compound	symmetry	case	experiment	functional	remark	electron effective mass [m_e]
WMoS2Se2	-	sheet, +0.75% biaxial strain in its plane	-	GFN1-xTB (tight binding)	-	0.50
ordered In₀.₇₅Ga₀.₂₅Te₀.₂₅Se₀.₇₅	Pm	under biaxial strain of -2.25% in the (001) plane	-	PBE+D3(BJ)	-	0.09
Mg₂GeO₄ (magnesium orthogermanate)	P-3m1	uniaxial strain ε = -0.8% along [11-20]	-	r2SCAN+D3(BJ)	-	0.40
PbTi₂SiO₈	P3m1	at 2 GPa	-	LDA	-	0.75
GeSi3O8	P3m1	-	-	PBEsol	-	0.58
GeBiSb3Te7	P3m1	-0.75% biaxial strain in the (0001) plane	-	rev-vdW-DF2	doubtful: the gap is so narrow that the bands may be inverted	0.10
SnSi₅C₆	Cm	under biaxial strain of -1.2% in the (001) plane	-	GFN1-xTB (tight binding)	-	0.66
SbFeO₃	P4mm	-	-	LDA	-	2.90
ZrGeO₄ (zirconium germanate)	P-42₁m	-	-	r2SCAN	-	0.81
LuPb2NbO6	P4/mmm	-	-	AM05	doubtful	0.45
KCr₃O₈	C2/m	ε = +2% along [001], all other strain components zero	-	PBEsol	doubtful: the gap is so narrow that the bands may be inverted	1.07
La₂ScAlO₆	C2/m	-	-	LDA	-	0.85
GaAlInB₅N₈	Pm	under biaxial strain of -0.75% in the (001) plane	-	GLLB-SC	-	0.74
ordered Ge₀.₅Si₀.₅O₂	P6₃	at 6 GPa	-	PBE	-	0.53
ordered Ag₂S₀.₅Se₀.₅	Amm2	-	-	PW91	-	0.28
Zn4S3Se	Pm	-	-	PBEsol	-	0.15
CsCdI₂Br	C2	-	-	PBEsol	-	0.40
ScTaO₄ (scandium tantalate)	P-4m2	at 2.5 GPa	-	PBEsol	doubtful	0.64
Ba₃SrNb₂O₉	P6₃/mmc	at 4 GPa	-	revPBE	-	1.41
ZrMoO₅	Pm	under biaxial strain of -1% in the (010) plane	-	PBE	doubtful: the k-points may have missed a band edge, or a crossing of bands	0.88
ordered Ga₀.₇₅Al₀.₂₅As	P3m1	-	-	PBEsol	-	0.05
SrPbTi2O6	I-42m	-	-	AM05	-	0.60
4H-silicon carbide	-	(11-20) plane strained biaxially by +2%, remaining dimensions unchanged	unstrained SiC (4H, P63mc): electron mass = 0.36 m_e (300 K)	r2SCAN	-	0.35
PbMgSSe	P-6m2	constrained to the PbCdSSe lattice	-	PBE+D3(BJ)	-	0.40
cubic NaTaO3	Pm-3m	at 4 GPa	-	r2SCAN+D3(BJ)-ATM+SOC	-	0.41
ordered W₀.₇₅Mo₀.₂₅S₂	Pmm2	under biaxial strain of -0.5% in the (010) plane	-	PBE+D3(BJ)	doubtful	0.58
ordered Cd₀.₅Zn₀.₅Sn₂O₅	Amm2	-	-	LAK	-	0.24
In₂GaSb₃	Cm	-	-	LAK	doubtful: the gap is so narrow that the bands may be inverted	0.02
LaYNb₂O₈	C2	-	-	PBEsol	-	1.30
CdSiCS	P3m1	uniaxial strain ε = -0.5% along [0001]	-	PBEsol	-	0.32
ordered Sc₀.₅In₀.₂₅Al₀.₂₅N	Pmmm	-	-	PBE	-	0.28
ordered In₀.₇₅Al₀.₂₅P	Pm	-	-	PBEsol	-	0.10